{"formula": "In_4 on clean Ge(100)-p(2×2) with buckled dimers", "case": "lowest-energy geometry found, no chemical reaction with the support", "xc": "rev-vdW-DF2", "remark": "the same calculation in r2SCAN+rVV10 missed its lab check; may include a change of the surface itself", "detachment energy of one atom to an isolated adatom [eV]": 0.23}
{"formula": "pristine Co(0001)", "case": "C atom (bonded to H, 2 C and Ru; one of 4 alike) of intact adsorbed tricarbonyl(1,3-cyclohexadiene)ruthenium, adsorbed at a surface density of 1.19 × 10¹⁴ per cm²", "xc": "r2SCAN on r2SCAN+rVV10 geometries", "Bader atomic charge q(C) in the electronic ground state [e]": -0.11, "Bader charge on C in the core-hole state, including the charge of the hole [e]": -1.16, "ΔN_Bader of the adsorbate (core-hole state minus ground state, overestimates charge transfer)": 0.84, "initial-state ΔBE(C 1s) range across like atoms (max − min) [eV]": 0.29}
{"formula": "alpha-alumina", "case": "Co(i) center, charge +1, spin 1, about S6 symmetry, nucleus: Co with 6 O at 2.05 Å and 2 Al at 2.18 Å, part of the defect and with the most spin", "xc": "DD-PBE0 on HSE06 geometries", "remark": "transition-metal guests' couplings missed their lab check; the orbital term is left out, and may be large", "⁵⁹Co Fermi contact coupling constant [MHz]": -198, "⁵⁹Co dipolar hyperfine term A_dip (A_∥ = A_iso + 2A_dip) [MHz]": -22.9}
{"formula": "PH2* on Al/Ru-terminated RuAl(110)", "xc": "rev-vdW-DF2", "net atoms-in-molecules (AIM) charge of the adsorbate [e]": -0.16, "Δφ on adsorption at 1.01 nm² per adsorbate [eV]": -0.15, "highest harmonic wavenumber of the adsorbate [cm⁻¹]": 2269}
{"formula": "the aqueous conversion of [Fe(NH2OH)2(H2O)4]²⁺ (octahedral, quintet, ligand bound by 1 O on N and 1 amine N, protonated at O on N and amine N) to [Fe(NH2OH)2(H2O)4]²⁺ (octahedral, quintet, ligand bound by 2 O on N, protonated at amine N ×2)", "case": "ligand, in any protonation state: hydroxylamine", "xc": "LC-ωPBE-D3(BJ)/SMD//B3LYP-D4 with no outer waters", "remark": "not checked against measurements", "standard Gibbs free energy change at 25 °C [kJ mol⁻¹]": 15.2}
{"formula": "hexagonal gallium nitride", "case": "F(N)–Ge(Ga), net magnetization 1 μB (q = +2), 0 μB (q = +1)", "xc": "DD-r2SCAN", "remark": "one charge is never the lowest (negative U); the pair isn't bound at some charges; such values missed their lab check", "vertical optical emission energy, conduction band to defect, charge +2 before capture [eV]": 0.96, "vertical absorption energy for exciting an electron from the defect at charge +1 to the conduction band [eV]": 3.01, "vertical emission energy for recombination of a valence band hole with the defect in charge state +1 [eV]": 0.68, "vertical optical ionization energy, hole to the valence band, initial charge state +2 [eV]": 2.73}
{"formula": "In-Zn-O in the amorphous phase (In:Zn at. ratio 5:1)", "case": "In atom (neighbours O at 2.14, 2.15, 2.20, 2.33 and 2.41 Å; H at 1.77 Å; nearest metal Zn at 3.06 Å; 1.77 Å from the defect) at interstitial H (charge -1; as H on metal; nearest metals In at 1.8 Å, In at 1.9 Å, In at 3.0 Å, In at 3.5 Å and Zn at 3.6 Å)", "xc": "LAK ΔSCF on r2SCAN geometries", "remark": "not checked against measurements; a learned potential made the glass; usually not the lowest form at this charge; without the cell's charged background, about 0.2 eV higher per unit of positive charge", "In 3d binding energy relative to the average for indium in the defect-free film [eV]": 0.16}
{"formula": "α-cristobalite SiO2 (101) with silanol number α_OH = 4.9 nm⁻² (single silanols)", "case": "O atom (in C4H13N2O3Si; bonded to H and O; accepting an H bond from O, donating an H bond to O) of the adsorbed product of the step O-SiH(NMe2)2* + O3 → O-SiH(NMe2)(NMeCH2-OOOH)* (earlier: SiH(NMe2)3 binds at O-H and loses NMe2 as HNMe2), adsorbed at a surface density of 0.61 × 10¹⁴ per cm²", "xc": "r2SCAN ΔSCF on r2SCAN+rVV10 geometries", "remark": "not checked against measurements; the product may have lower forms; less sure, as electrons probably drifted into a level that the hole pulls down", "O 1s binding energy shift relative to O bonded to O in gas-phase O3 [eV]": -2.36, "O 1s binding-energy shift due to final-state effects (relative to O bonded to O in O3 gas) [eV]": -1.56}
{"formula": "EtOH adsorbed on bare zinc-blende ZnS(110)", "case": "undissociated, 0.82 molecules/nm²", "xc": "ωB97M-V//r2SCAN+rVV10", "remark": "the same calculation in r2SCAN+rVV10 missed its lab check", "adsorption energy (negative if bound) [eV]": -1.09}
{"formula": "the reaction Ir(C2H4)2(acac)* → Ir(C2H4)(acac)* + C2H4* on Ir(111) precovered with 23.0 B per nm²", "case": "1.61 nm² cell, acac: acetylacetonate", "xc": "rev-vdW-DF2", "remark": "this method missed its lab check on clean surfaces' barriers; the layer has a lower arrangement that the search missed; the search may have missed a lower arrangement of the layer; DFT didn't follow the whole path", "intrinsic activation energy of the surface step, from the adsorbed reactant [eV]": 0.84, "apparent activation energy relative to the gas-phase reactant [eV]": -1.88}
{"formula": "GaAlAs2 (P-4m2) with Mg on 12.5% of the Ga sites (1.4×10²¹ cm⁻³)", "case": "ordered alloy, periodic array of neutral dopants, at the undoped r2SCAN lattice, no spin-orbit coupling", "xc": "r2SCAN", "remark": "not checked against measurements", "Fermi level position below the VBM in a rigid-band model of the undoped host with the same number of holes [eV]": 0.287, "Fermi-level DOS of the undoped crystal in the rigid-band approximation (RBA) at the same hole density p [per eV per cm³]": 7.6e+21}
{"formula": "In-Ga-O in the amorphous phase (In:Ga at. ratio 1:5)", "case": "O atom (bonded to 3 Ga; 2.99 Å from the defect) at an O vacancy (charge +2; the missing O was bonded to 4 Ga; nearest metals Ga at 2.1 Å, Ga at 2.3 Å, Ga at 2.4 Å, Ga at 2.7 Å and Ga at 3.1 Å)", "xc": "r2SCAN", "remark": "not checked against measurements; a learned potential made the glass; includes a lasting rearrangement of the glass; without the cell's charged background, about 0.2 eV higher per unit of positive charge; with the core hole its sign may differ", "initial-state O 1s core-level binding energy shift relative to the O average in the defect-free film [eV]": 0.87, "change in the atom's initial-state O 1s binding energy on introducing the defect [eV]": 0.34}